Simulation summary

formula  space group  method  remark  mixing energy relative to Co₅Cu₂ and Ni₅Cu₂ in the C2/m structure [meV per atom]
Co2Ni3Cu2  Cm  HSE06  doubtful  10.25